Calculated properties

| crystal | symmetry | system | theory | remark | result |
|---|---|---|---|---|---|
| V2WSi6 | C222 | uniaxial strain ε = -2% along [001] | r²SCAN | doubtful | elastic strain energy 7.054 meV/atom |
| BaCu4P2 | R-3m | - | PET-OMat-S (machine-learned potential) | - | softest optical mode frequency at q = 0 (negative if unstable) 69.77 cm-1 |
| Cu2HgGeS2Te2 | C2 | at the lattice parameters of Cu2HgSnS2Te2 | OFR2 | - | calculated VBM–CBM gap 0.00 eV |
| RbMgCuTe2 | I-4m2 | - | GGA-PBEsol | doubtful | hole eff. mass (directional harmonic avg.) 0.475 m_0 |
| RbFeO6I | P312 | - | r²SCAN | doubtful: two programs disagree under PBEsol | formation energy -1.10 eV atom⁻¹ |
| C2N2Te3 | Pnma | (100) biaxial strain, ε = +3.6% | HSEsol | - | calculated Eg (direct) 2.315 eV |
| VFeCoNi | Pmmm | - | PBEsol+DMFT | - | maximum dynamically screened moment of a d shell in the paramagnetic state 0.766 Bohr magnetons; maximum short-time (τ = 0) d-shell moment 1.918 Bohr magnetons; m*/m_band 1.789 |
| CrAg5 | C2/m | - | PBEsol+SOC | - | DOS within ~0.4 eV of EF 0.384 states/eV per atom; highest spin magnetic moment among all atomic sites 3.744 Bohr magnetons; largest orbital moment magnitude on any atom 0.027 Bohr magnetons |
| pyrite-type GeN2 | - | (001) biaxial strain, ε = +0.5% | QSGW | - | calculated VBM–CBM gap 4.56 eV |
| In2NP | P3m1 | P3m1-type order, 12% pairs of dissimilar atoms | PET-OMat-S (machine-learned potential) | - | formation energy 0.05 eV atom⁻¹ |
| TaCu | Pm-3m | - | HSE12s | - | calculated VBM–CBM gap 0.00 eV |
| V4TaIr5 | P4/mmm | - | GGA-PBEsol | - | DOS within ~0.2 eV of EF 1.040 states/eV per atom |